Computed values

When C$_{10}$H$_{5}$BrCl$_{2}$N$_{2}$ (P2$_{1}$, No. 4) is calculated with r2SCAN+rVV10, the m$_{e}$* is 6.70 mₑ.
We ran r²SCAN on Gd$_{6}$Ni$_{2}$Sn (Immm, No. 71) and found that its orbital-resolved DOS at E$_{F}$ for Gd 5d (eV⁻¹ per Gd atom) is 0.57, its orbital-resolved DOS at E$_{F}$ for Gd 4f (eV⁻¹ per Gd atom) is 0.024, its orbital-resolved DOS at E$_{F}$ for Ni 3d (eV⁻¹ per Ni atom) is 0.33, its orbital-resolved DOS at E$_{F}$ for Sn 5s (eV⁻¹ per Sn atom) is 0.020 and its orbital-resolved DOS at E$_{F}$ for Sn 5p (eV⁻¹ per Sn atom) is 0.24.
We ran r²SCAN on Hf$_{2}$IrRu (P4/mmm, No. 123) and found that its L* is 72, its a* value is 7, its yellowness (b*) is 2 and its CIE 1976 a,b chroma is 7.
We ran r²SCAN on Sc6ON5 (C2/m) and found that its shortest Sc–N distance is 2.20 Å and its shortest Sc–O distance is 2.28 Å.
We ran r²SCAN on B$_{3}$HfTa (Cmcm, No. 63) and found that its ε$_{2}$^inter(3 eV) is 15 and its ε$_{2}$^inter(5 eV) is 10.
We ran r²SCAN on Sc2AuZn (Pmmn) and found that its cell volume per atom is 18.8 Å³ per atom.
When CuHgMn$_{2}$O$_{6}$ (C2/m, No. 12) is calculated with r2SCAN+U, the cell volume per atom is 14.3 Å³ per atom.
We ran HSE on AcCsO$_{3}$Zn (P2$_{1}$/m, No. 11) and found that its theoretical VBM–CBM gap is 3.56 eV.
We ran r²SCAN on Si$_{2}$Sn$_{2}$Zr$_{5}$ (Cmce, No. 64) and found that its ε$_{2}$^inter(3 eV) is 14 and its ε$_{2}$^inter(5 eV) is 9.9.
We ran r2SCAN+rVV10 shifted to the HSE06 gap on sodium stannate trihydrate (R$\bar{3}$, No. 148) and found that its absorption threshold for vertical transitions at α = 1 μm⁻¹ is 5.62 eV, its theoretical optical absorption onset relative to E$_{g}$ is 0.17 eV, its absorption threshold for vertical transitions at α = 10 μm⁻¹ is 6.40 eV, its linear absorption coefficient (direct transitions, 589 nm) is 0.00 per μm and its theoretical maximum power conversion efficiency of a 0.5 μm thick solar cell from direct absorption is 0.0 %.
When BaNiReO6 (C2) is calculated with r2SCAN+U, the ⟨μ$_{spin}$(Ni)⟩ including induced moments is 1 μ_B.
When CaIn$_{2}$Sb$_{2}$ (R$\bar{3}$m, No. 166) is calculated with r2SCAN+rVV10, the cell volume per atom is 31.8 Å³ per atom.